According to r²SCAN+rVV10 on rescaled r²SCAN geometries, Br trapped at a vacancy of Si in TiSi2 in Fddd (Br next to 5 Ti and 9 Si, including the vacancy's formation, Br taken from HBr with release of H2, removed Si referred to the pure element) (remark: not checked against measurements) has a solution energy without ZPE correction of 2.02 eV and a solution energy including r2SCAN zero-point energy of 2.02 eV.
According to r²SCAN+rVV10, SiH3(NMe2) adsorbed on bare TiN(111), ending in Ti (coverage 1.08 per nm², intact) (remark: the slab's magnetism is unchecked; the slab's magnetism is probably much exaggerated; at best metastable, as a reacted form is lower in r2SCAN+rVV10) has a surface preparation energy (distortion to the adsorption geometry) of 0.05 eV, a molecular deformation energy on adsorption of 2.07 eV, an interaction energy between the deformed adsorbate and the deformed surface of -5.56 eV and a nonlocal dispersion contribution to the adsorption energy of -0.49 eV.
At the LAK on r²SCAN geometries level, an O atom (bonded to 1 Ga and 3 Zn; 2.75 Å from the defect) at an O vacancy holding one H (charge +1; as H on metal; the missing O was bonded to 1 In, 1 Ga and 1 Zn; nearest metals Ga at 1.8 Å, Zn at 2.0 Å, In at 2.5 Å, Zn at 3.3 Å and In at 3.8 Å) in amorphous mixed oxide of indium, gallium and zinc in the atomic proportions 5:1:6 (remark: such values missed their lab check; a learned potential made the glass) shows a C_Q(¹⁷O) of -3.32 MHz.
According to ωB97X-D3(BJ), the product complex of the gas-phase ligand exchange Cu(acac)2 + AlH3 → CuH(acac) + AlH2(acac) (doublet; acac: acetylacetonate) has a Mayer bond order (MBO) of the additional O–Al bond linking the reactants of 0.46, a sum of Hirshfeld atomic charges Σq over the fragment from reactant 1 of 0.18 e and a spin density summed over the first reactant's atoms of 0.66.
At the r²SCAN level, a recoiling C atom in C in Fd3̄m (184-atom simulation box at 0 K, one trajectory at recoil energy 42.8 eV, 4 bonded C neighbours, knock-on along [-1 -0.32 -0.49] at 54° to the direction towards one of them, C atom 2.9 Å forward along the recoil axis and 0.4 Å off it) (remark: not checked against measurements; run without spin, though a magnetic state lies lower) shows an excess energy of the relaxed damaged cell over the undamaged cell of 20.67 eV.
At the r²SCAN level, Rh in Fm3̄m (under uniaxial compression along [111], all other stress components relaxed) (remark: run without spin, though a magnetic state lies lower at the highest stress) shows a length of the most stretched Rh–Rh bond at 10% compressive strain of 2.778 Å.
According to DD-r²SCAN, a Ni-on-Si substitution in β-SiC (net magnetization 1 μB (q = +1), 2 μB (q = 0)) (remark: from an extrapolated curve; such barriers missed their lab check, and real ones can be far lower) has an Eb,n (classical, CC diagram, q = +1 before capture) of 2.33 eV and a hole capture barrier Eb (classical, CCD, initial charge state q = 0) of 0.13 eV.
At the scalar-relativistic r²SCAN level, an isolated pair of neutral F and Ti atoms (lowest electronic state found, positive if the Ti end is positive) shows a dipole moment at a separation of 1.5 Å of 1.39 D.
At the HSE06 level, an interstitial N atom in low quartz (SiO₂) (M_tot = 0 μ_B at q = -1, M_tot = 1 μ_B at q = -2, metastable state at q = -1) (remark: a lower electronic state was found; one charge is never the lowest (negative U); such energies were too low in their lab check) shows a vertical photoionization energy for electron emission from charge state -2 of 4.47 eV and an Eem for hole capture at q = -2 (vertical, if radiative) of 3.35 eV.
According to ωB97M-V//ωB97X-D3(BJ), the gas-phase dissociative ionization e⁻ + WHF5 → WF5 + H⁺ + 2 e⁻ (remark: not checked against measurements) has a thermodynamic threshold energy at 0 K of 15.36 eV.
At the r²SCAN level, an O atom (bonded to 1 Ga and 2 Zn; 3.27 Å from the defect) at an O vacancy (charge 0; the missing O was bonded to 1 Ga and 2 Zn; nearest metals Zn at 1.7 Å, Ga at 1.9 Å, Zn at 2.5 Å, Zn at 3.3 Å and Ga at 3.8 Å) in low-density a-InGaZnO₄ (ρ = 5.53 g/cm³) (remark: not checked against measurements; a learned potential made the glass; it may ionize in a larger cell; with the core hole its sign may differ) shows an O 1s XPS binding energy shift (initial-state approximation) referenced to the mean of all O sites in the defect-free film of -0.40 eV and an initial-state O 1s core-level shift (CLS) from the same atom's binding energy in the pristine structure of 0.06 eV.
According to a mean-field microkinetic model on r²SCAN+rVV10//rev-vdW-DF2 (worse than guessing on published processes), thermal ALD of RhAl on Al/Rh-terminated RhAl(110) from Rh(C2H4)2Cp, then AlH3(N(CH3)3) (doses: 10 Pa for 2 s then 100 Pa for 10 s, with 5 s purges) (remark: this model missed its lab check; the model has no sink for the precursor's carbon, so any that stays limits growth; the cycles deposit an excess of the co-reactant's metal, off the film's composition, with solid C favoured; the co-reactant alone keeps depositing its own metal) has a net Al growth per cycle at 300 °C of 11000 atoms/nm², a net Rh growth per cycle at 300 °C of 0.61 atoms/nm², a net Al growth per cycle at 400 °C of 470000 atoms/nm² and a net Rh growth per cycle at 400 °C of 0.75 atoms/nm².
According to RPBE//PBE0-D3(BJ), the gas-phase reaction Al(acac)(CH3)2 → Al(CH3)2 + acac (acac: acetylacetonate) (remark: not checked against measurements) has a ΔHr(T = 298 K) of 495.4 kJ/mol.
According to rev-vdW-DF2 on r²SCAN+rVV10 geometries, one Ru atom on free-standing graphene with a hexavacancy (one ring removed) (remark: the same calculation in r2SCAN+rVV10 missed its lab check) has a binding energy at the most stable site, relative to the free atom (positive = bound) of 8.33 eV and an energy at the most stable site relative to an adatom on the pristine sheet of -6.51 eV.
According to PBE0-D3(BJ)//ωB97X-D3(BJ), gaseous WCl5(NCMe) (name: (acetonitrile)pentachlorotungsten) (remark: not checked against measurements) has a vertical ionization potential of 7.91 eV, an adiabatic ionization energy of 7.73 eV, a vertical electron affinity of 2.67 eV, an adiabatic electron affinity (AEA) of 2.98 eV and an E(neutral) − E(anion) at the anion's equilibrium geometry of 3.20 eV.
At the PBEsol ΔSCF on HSE06 geometries level, an O atom (bonded to 4 Hf at 2.07 to 2.79 Å; 1.9 Å from the defect's centre; 2.2 Å into the monoclinic HfO2 from the interface) at an O vacancy (charge +2; 1.5 Å into the monoclinic HfO2 from the interface) in a stack of HfO₂ (monoclinic, (001) orientation) on SiO₂ (amorphous) (remark: atoms' shifts narrowly missed their lab check; one small model of the interface) shows an O 1s BE shift vs. the same atom without the defect of 0.90 eV, an O 1s chemical shift due to initial-state effects, relative to the same atom in the defect-free system of 1.00 eV and a contribution of final-state screening to the oxygen 1s XPS shift compared with the same atom without the defect of -0.10 eV.
According to ωB97X-D3(BJ), gaseous RuO2Cl2⁺ (doublet, cation of: dichlorodioxoruthenium) has a Ru Hirshfeld charge of 0.98 e, a Hirshfeld charge per O atom of -0.09 e, a Hirshfeld charge per Cl atom of 0.10 e, a Hirshfeld ρs(Ru) of 0.51, a Hirshfeld Nα − Nβ for each O atom of 0.09 and a Hirshfeld Nα − Nβ for each Cl atom of 0.16.
At the scalar-relativistic r²SCAN level, an isolated neutral F–Cl atom pair (lowest state found, V(r)/(Z_1Z_2e²/4πε_0r)) (remark: not checked against measurements) shows a screening function χ at an internuclear separation of 0.8 Å of 0.0267, a screening function χ at an internuclear separation of 0.9 Å of 0.0162, a screening function χ at an internuclear separation of 1 Å of 0.00940, a screening function χ at an internuclear separation of 1.1 Å of 0.00496, a screening function χ at an internuclear separation of 1.2 Å of 0.00207 and a screening function χ at an internuclear separation of 1.3 Å of 0.000208.
At the ωB97M-V//ωB97X-D3(BJ) level, gaseous CHFBr (name: bromofluoromethyl radical) shows an adiabatic ionization energy of 8.24 eV.
According to RPBE, a regular Al-O bond near the interface of Al2O3 on GaN(0001) (1.6 Å into the amorphous Al2O3 from interface 1, the Ga face, (0001), of GaN against Al2O3, total charge 0, reaction: Al-O + H2O → Al-OH + H-O) (remark: one path at one site in one model; the bonds that change differ from those named; not checked against measurements) has an EIS relative to neutral site + H₂O(g) of 1.05 eV and an EFS − E(site⁰) − E(H₂O, gas) of 1.65 eV.
At the PBE0-D3(BJ)//ωB97X-D3(BJ) level, the dissociation of gaseous Ge₂H₄ into two GeH₂ fragments (parent molecule: digermene) (remark: not checked against measurements) shows a 0 K bond dissociation energy of 1.95 eV.
According to r²SCAN-D4/SMD//B3LYP-D4 with 12 explicit outer waters, the aqueous acid–base equilibrium [Cu(OH)(H₂O)] ⇌ H⁺ + [Cu(OH)₂]⁻ (remark: the same calculation in ωB97M-V/SMD missed its lab check; the method's mean absolute error on like measurements is 2.6 log units) has a −log₁₀ Ka (T = 25 °C) of 9.0.
According to ωB97M-V//ωB97X-D3(BJ), the dissociation of an isolated TiF₄(CO) molecule into TiF₃(CO) and F⁻ upon capture of a free electron (remark: not checked against measurements) has a thermodynamic threshold energy at 0 K of 2.07 eV.
According to PBE0-D3(BJ), the gas-phase reaction BiF3 → BiF2 + F has a r(Bi-F), leaving ligand, reactant geometry of 1.986 Å, a summed Wiberg-Mayer bond order to the departing ligand of 0.65, a relaxed force constant (1/compliance constant) of the scissile bond of 351 N/m, a Bader fragment charge of the leaving ligand before dissociation of -0.69 e and a vertical electronic dissociation energy (unrelaxed fragments) of 447 kJ/mol.
At the harmonic transition-state theory on rev-vdW-DF2 level, the surface reaction CoH(PF₃)₄* + H* → Co(PF₃)₄* + H₂* on the Si-terminated CoSi₂(111) surface (remark: this method missed its lab check on barriers; probably too high; only an estimate, as no saddle converged) shows a log10 of the site-normalized forward rate constant in s⁻¹ at unit coverages, 200 °C of -0.3, a log10 of the site-normalized forward rate constant in s⁻¹ at unit coverages, 300 °C of 2.5 and a log10 of the site-normalized forward rate constant in s⁻¹ at unit coverages, 400 °C of 4.5.
At the HSE06 on r²SCAN geometries level, an extra Cu atom in organosilicate glass (SiCOH) with one methyl group to three Si (mean over cells' lowest sites) (remark: not checked against measurements; the glass is a bond-switching model) shows a transition level ε(2+/1+) measured from the VBM of 0.64 eV and a transition level ε(1+/1-) measured from the VBM of 5.01 eV.
According to PBEsol + defect scattering theory, Mg on a lattice site in Cu in Fm3̄m has a residual resistivity increase per at.% of defects, dilute limit of 0.680 μΩ cm per at.%.
According to RPBE//rev-vdW-DF2, I2 adspecies on the Al termination of Al₃Ta(110) (remark: the same calculation in rev-vdW-DF2 missed its lab check; some starts fell apart, so it may be short-lived) has a ΔE_ads (negative for stable adsorption) of -1.04 eV and a reaction energy of formation from gaseous HI and gaseous H₂ of -0.97 eV.
According to optB88-vdW//PBE0-D3(BJ), the gas-phase reaction NH2CH2CH2NH2 → CH2CH2NH2 + NH2 (remark: not checked against measurements) has a ΔHr(T = 298 K) of 347.3 kJ/mol.
At the ωB97M-V/C-PCM//B3LYP-D4 with no outer waters level, the reaction [Co(C₂H₇NO)(H₂O)₄]²⁺ + C₂H₇NO ⇌ [Co(C₂H₇NO)₂(H₂O)₂]²⁺ + 2 H₂O in aqueous solution (ligand, in any protonation state: ethanolamine) (remark: the same calculation in ωB97M-V/SMD missed its lab check) shows a decadic logarithm of the complexation constant at 25 °C of 7.2.
According to PBE0-D3(BJ) on r²SCAN+rVV10 geometries, the reaction Si-N + H2O → Si-OH + H-N of one molecule with one Si-N bond in amorphous hydrogenated silicon nitride (SiN:H) with 20 atomic percent hydrogen (simulation cell Si₄₄N₆₂H₂₆) (scission of a representative 1.71 Å bond, with 4 N around the attacked silicon and 3 Si around the leaving nitrogen, whose other bonds lie 111° and 131° from it) (remark: barely checked against measurements; the glass is a bond-switching model; other bonds change too; probably about 0.2 eV too low, to judge by coupled cluster on molecules; the attacked bond doesn't fully break) has a transition-state energy relative to the gas-phase molecule and pristine glass of 1.94 eV and an activation barrier ΔE‡ referenced to the molecule's most stable precursor state at the bond of 1.49 eV.
At the LAK on r²SCAN geometries level, an O atom (bonded to 3 In and 1 Zn at 1.93 to 2.61 Å) in amorphous mixed oxide of indium, gallium and zinc in the atomic proportions 2:2:1 (defect-free, melt-quenched sample 8) (remark: such values missed their lab check; a learned potential made the glass) shows a C_Q(¹⁷O) of 2.13 MHz.